DFT results

Q: What does PET-OMAD-S (machine-learned potential) give for GaNbTe2 (P-3m1, no. 164)?
A: The elastic constant C44 is 21.83 GPa, the Poisson's ratio (Hill average) is 0.334, the longitudinal speed of sound in a polycrystal is 2.964 km/s, the transverse speed of sound in a polycrystal is 1.479 km/s and the elastic Debye temperature is 170.7 K.

Task: estimate the SevenNet-l3i5 (machine-learned potential) result for Mn2PtNi5 (P4/mmm, no. 123).
Answer: elastic constant C44 86.95 GPa, Poisson's ratio (Hill average) 0.330, longitudinal speed of sound in a polycrystal 5.076 km/s, transverse speed of sound in a polycrystal 2.559 km/s and elastic Debye temperature 372.9 K

Task: estimate the MACE-MPA-0 (machine-learned potential) result for ordered Al0.5In1.5O3 (R3, no. 146).
Answer: elastic constant C44 71.91 GPa, Poisson's ratio (Hill average) 0.301, longitudinal speed of sound in a polycrystal 6.383 km/s, transverse speed of sound in a polycrystal 3.403 km/s and elastic Debye temperature 495.8 K

Q: What does MACE-MPA-0 (machine-learned potential) give for TiNb3Co8 (P-4m2, no. 115)?
A: The elastic constant C44 is 74.67 GPa, the Poisson's ratio (Hill average) is 0.358, the longitudinal speed of sound in a polycrystal is 5.952 km/s, the transverse speed of sound in a polycrystal is 2.796 km/s and the elastic Debye temperature is 401.5 K.

Task: estimate the MACE-MPA-0 (machine-learned potential) result for LiInTe2 (P3m1).
Answer: elastic constant C44 8.04 GPa, Poisson's ratio (Hill average) 0.300, longitudinal speed of sound in a polycrystal 2.693 km/s, transverse speed of sound in a polycrystal 1.440 km/s and elastic Debye temperature 148.2 K

Task: estimate the DFT (PBE) result for Cd3SSeTe (P3m1, no. 156) (in the Hg3SSeTe lattice).
Answer: elastic constant C44 12.99 GPa, Poisson's ratio (Hill average) 0.327, longitudinal speed of sound in a polycrystal 3.353 km/s, transverse speed of sound in a polycrystal 1.700 km/s and elastic Debye temperature 179.6 K

In experiments on Pd (Fm-3m), the C44 is 71.73 GPa (cubic, single crystal, 300 K), the Poisson's ratio is 0.39 (296 K, annealed), the longitudinal speed of sound is 4540 m/s (fcc, 293 K), the transverse speed of sound is 1932 m/s (polycrystal, 293 K) and the Debye temperature is 283 K (calorimetric, low-temperature specific heat).
Task: estimate the DFT (PBE) result for fcc Pd.
Answer: elastic constant C44 63.25 GPa, Poisson's ratio (Hill average) 0.383, longitudinal speed of sound in a polycrystal 4.413 km/s, transverse speed of sound in a polycrystal 1.923 km/s and elastic Debye temperature 260.4 K

Q: What does PET-OMat-S (machine-learned potential) give for NiGa2Se4 (I-42m, no. 121)?
A: The elastic constant C44 is 15.17 GPa, the Poisson's ratio (Hill average) is 0.297, the longitudinal speed of sound in a polycrystal is 3.185 km/s, the transverse speed of sound in a polycrystal is 1.712 km/s and the elastic Debye temperature is 196.8 K.

Task: estimate the PET-OMat-S (machine-learned potential) result for La2GaAlO6 (P4/mmm).
Answer: elastic constant C44 119.0 GPa

Q: What does MACE-MPA-0 (machine-learned potential) give for RhCo3Si4 (R3, no. 146)?
A: The elastic constant C44 is 118.0 GPa, the Poisson's ratio (Hill average) is 0.291, the longitudinal speed of sound in a polycrystal is 7.468 km/s, the transverse speed of sound in a polycrystal is 4.057 km/s and the elastic Debye temperature is 597.9 K.

Q: What does MACE-MPA-0 (machine-learned potential) give for Mg2BeZnTe4 (R3m)?
A: The elastic constant C44 is 14.28 GPa, the Poisson's ratio (Hill average) is 0.330, the longitudinal speed of sound in a polycrystal is 4.000 km/s, the transverse speed of sound in a polycrystal is 2.017 km/s and the elastic Debye temperature is 216.0 K.

Q: What does SevenNet-l3i5 (machine-learned potential) give for Zn3SSeTe (P3m1, no. 156)?
A: The elastic constant C44 is 16.38 GPa, the Poisson's ratio (Hill average) is 0.344, the longitudinal speed of sound in a polycrystal is 3.951 km/s, the transverse speed of sound in a polycrystal is 1.925 km/s and the elastic Debye temperature is 221.8 K.